Computed values

When a chlorine substitutional on sulfur (Cl_{S}) in Cd4STe3 (Pmm2, no. 25) (substitution level 1/4) is calculated with PET-OMAD-S (machine-learned potential), the ΔE_sub is 0.0 eV.
We ran PET-OMat-S (machine-learned potential) on Br substituting for Se (site 2 of 2) in NbSe2 (P63/mmc) (1 in 32) (remark: doubtful: it includes the strain energy of another functional's geometry) and found that its ΔE_sub is -0.4 eV.
When a mercury substitutional on silver (Hg_{Ag}) in delafossite AgAlO2 (R-3m, no. 166) (substitution level 1/7) is calculated with HSE06 (remark: doubtful: it includes the strain energy of another functional's geometry), the ΔE_sub is 1.4 eV.
When a niobium substitutional on indium (Nb_{In}) in monoclinic In2Ge2O7 (substitution level 1/6) is calculated with PBEsol (remark: doubtful), the ΔE_sub is -1.4 eV.
When Sn substituting for Si in Pt3Si (C2/m) (1 in 8) is calculated with r2SCAN, the ΔE_sub is 1.2 eV.
When an aluminum substitutional on silicon (Al_{Si}) in CuInSiO4 (Imma, no. 74) (substitution level 1/6) is calculated with r2SCAN, the ΔE_sub is -0.2 eV.
When a vanadium substitutional on bismuth (site 1 of 3) in nevskite (BiSe) (substitution level 1/18) is calculated with r2SCAN+D3(BJ), the ΔE_sub is -0.7 eV.
When an arsenic substitutional on tellurium (As_{Te}) (site 2 of 4) in Hf4ZrSe6Te4 (P3m1, no. 156) (substitution level 1/12) is calculated with PET-OMat-S (machine-learned potential) (remark: doubtful: it includes the strain energy of another functional's geometry), the ΔE_sub is 1.0 eV.
We ran PBEsol on Na substituting for Nb in Nb3Ir (Pm-3n) (1 in 24) (remark: doubtful) and found that its ΔE_sub is 3.2 eV.
We ran HSE06 on a lanthanum substitutional on yttrium (La_{Y}) in Y3BiO6 (R-3, no. 148) (substitution level 1/12) and found that its ΔE_sub is 0.5 eV.
We ran r2SCAN+D3(BJ) on a silicon substitutional on gallium (Si_{Ga}) in Pt3GaO8 (R-3m, no. 166) (substitution level 1/4) and found that its ΔE_sub is -3.3 eV.
When Ag substituting for In (8-fold site) in IrIn3 (P42/mnm) (1 in 24) is calculated with PBEsol, the ΔE_sub is 0.1 eV.
When an arsenic substitutional on phosphorus (As_{P}) (site 3 of 4) in InGa7P8 (Amm2, no. 38) (substitution level 1/16) is calculated with r2SCAN+D4, the ΔE_sub is 0.2 eV.
When a hafnium substitutional on titanium (Hf_{Ti}) in Ag2Cu2TiS4 (I-42m, no. 121) (substitution level 1/4) is calculated with LDA (remark: doubtful: it includes the strain energy of another functional's geometry), the ΔE_sub is 0.1 eV.
When Ir substituting for Ru in Mn4RuCo3 (Pmmm) (1 in 4) is calculated with MACE-MPA-0 (machine-learned potential), the ΔE_sub is -0.6 eV.
We ran HSE06 on a copper substitutional on iridium (Cu_{Ir}) (site 1 of 3) in La2TiIr4Ge3 (C222, no. 21) (substitution level 1/12) (remark: doubtful: it includes the strain energy of another functional's geometry) and found that its ΔE_sub is 1.5 eV.
When a mercury substitutional on indium (Hg_{In}) in MgPt2In (P4/mmm, no. 123) (substitution level 1/8) is calculated with SG4, the ΔE_sub is 0.6 eV.
When an yttrium substitutional on strontium (Y_{Sr}) in BaSr2AlO4F (I4/mcm, no. 140) (substitution level 1/8) is calculated with SCAN+rVV10 (remark: doubtful: it includes the strain energy of another functional's geometry), the ΔE_sub is 1.5 eV.
We ran HSE06 on a lead substitutional on sodium (Pb_{Na}) in K3NaCu2As2 (Pm, no. 6) (substitution level 1/4) (remark: doubtful) and found that its ΔE_sub is 1.5 eV.
We ran r2SCAN+rVV10 on Al substituting for Pt in Bi2Pt2O7 (Fd-3m) (1 in 8) and found that its ΔE_sub is -6.0 eV.
We ran r2SCAN+D3(BJ) on a sulfur substitutional on oxygen (S_{O}) in RaB2SnO6 (R-3, no. 148) (substitution level 1/18) (remark: doubtful: it includes the strain energy of another functional's geometry) and found that its ΔE_sub is 3.5 eV.
When a bismuth substitutional on lead (Bi_{Pb}) (site 2 of 2) in Pb2TiSnO6 (R3, no. 146) (substitution level 1/8) is calculated with SOGGA11 (remark: doubtful: it includes the strain energy of another functional's geometry), the ΔE_sub is 1.7 eV.
We ran MACE-MPA-0 (machine-learned potential) on an iodine substitutional on tellurium (I_{Te}) (site 3 of 3) in Au2GaTe3 (Cc, no. 9) (substitution level 1/18) and found that its ΔE_sub is -0.3 eV.
We ran r2SCAN+D3(BJ) on V substituting for In in chalcopyrite AgInSe2 (I-42d) (1 in 8) (remark: doubtful: it includes the strain energy of another functional's geometry) and found that its ΔE_sub is 0.1 eV.
We ran MACE-MPA-0 (machine-learned potential) on an iron substitutional on cobalt (Fe_{Co}) in wurtz-kesterite Li2CoSnS4 (substitution level 1/4) and found that its ΔE_sub is -0.4 eV.
When a lead substitutional on tin (Pb_{Sn}) (site 1 of 2) in MgZnSn2As4 (I-4, no. 82) (substitution level 1/10) is calculated with r2SCAN, the ΔE_sub is 0.6 eV.
We ran vdW-DF on a tin substitutional on palladium (Sn_{Pd}) in TiPd2 (I4/mmm, no. 139) (substitution level 1/18) (remark: doubtful: it includes the strain energy of another functional's geometry) and found that its ΔE_sub is 0.3 eV.
When a potassium substitutional on silver (K_{Ag}) in AgBS2 (R3c, no. 161) (substitution level 1/6) is calculated with PET-OMat-S (machine-learned potential), the ΔE_sub is -2.3 eV.
We ran r2SCAN+SOC on a selenium substitutional on phosphorus (Se_{P}) in Y2Rh5P2 (P4/mmm, no. 123) (substitution level 1/8) (remark: doubtful: it includes the strain energy of another functional's geometry) and found that its ΔE_sub is 1.3 eV.
When a gallium substitutional on indium (Ga_{In}) in Cu2InMnSe4 (I-42m, no. 121) (substitution level 1/4) is calculated with MACE-MPA-0 (machine-learned potential), the ΔE_sub is -0.1 eV.
We ran r2SCAN-L on a cadmium substitutional on indium (Cd_{In}) in Cu2InAlSe4 (I-42m, no. 121) (substitution level 1/4) (remark: doubtful: it includes the strain energy of another functional's geometry) and found that its ΔE_sub is 0.2 eV.
We ran PBEsol on an arsenic substitutional on silicon (As_{Si}) in Y4SiPTe2 (P2/m, no. 10) (substitution level 1/4) and found that its ΔE_sub is -1.6 eV.